Computed values

formula	space group	system	theory	shortest Pb–Pb distance [angstrom]
Pd2Ga9Pb	P1	close pair	DFT (PBEsol)	3.297